r2SCAN run on ZnSc₂B₆ in No. 55 finished: volume = 9.6 Å³/atom
r2SCAN run on Na3AmV2O8 in P21/c finished: volume = 14.0 Å³/atom
r2SCAN run on TiPdO₄ in No. 65 finished: volume = 10.5 Å³/atom
r2SCAN run on Ir₇Ba₂O₁₈ in No. 2 finished: volume = 12.1 Å³/atom
r2SCAN run on AlV in No. 65 finished: volume = 14.5 Å³/atom
r2SCAN run on ZnPd₂MgSc₄ in No. 166 finished: volume = 19.0 Å³/atom
r2SCAN run on Ni₄CuSe₈ in No. 216 finished: volume = 19.2 Å³/atom
r2SCAN run on SnIn₃Mg₃ in No. 176 finished: volume = 24.2 Å³/atom
r²SCAN+rVV10 run on AgTlSbBr₆ in No. 163 finished: volume = 32.2 Å³/atom
r2SCAN run on KV2IO8 in C2/m finished: volume = 16.6 Å³/atom
r2SCAN run on GaCuY in No. 62 finished: volume = 18.8 Å³/atom
r²SCAN+rVV10 run on EuCa₂P₂ in No. 164 finished: volume = 27.2 Å³/atom